First-principles data

β-zinc pyrovanadate, (1 1 0) face, film thickness 5.0 Å; PBEsol; electron affinity 5.26 eV
Bi1 Sb3 Se3 Te3 (Cm), Se-site Br (next to 6 Sb), 1/9 substitution; PBEsol+D3 (remark: doubtful: it includes the strain energy of another functional's geometry); substitution energy -0.15 eV
kyanite (Al$_2$SiO$_5$), Si-site Ga (site 2 of 2), 1/4 substitution; PBEsol; substitution energy 5.27 eV
θ-aluminum(III) oxide, (1 0 0) face, film thickness 17.4 Å; PET-OMat-S (machine-learned potential); surface energy 0.62 J/m2; vs experiment: Al2O3 (phase not stated): mean surface energy 0.905 J/m² (polycrystal)
chalcopyrite copper indium disulfide, (1 1 0) face, film thickness 3.9 Å; r2SCAN; electron affinity 3.81 eV; vs experiment: CuInS2 (chalcopyrite, I-42d): electron affinity 4.04 eV
C1 Hg1 O1 Sn1 (R3m), (11$\bar{2}$0) face, film thickness 7.2 Å; r2SCAN; electron affinity 4.65 eV
scandium orthoaluminate (R3c), Al-site Ge, 1/8 substitution; PBEsol; net spin moment of the cell 0.998 μB; largest spin moment on one atom 0.330 μB
Cd2 I1 P3 (C2/c), (0 0 1) face, film thickness 3.7 Å; PBEsol; electron affinity 3.69 eV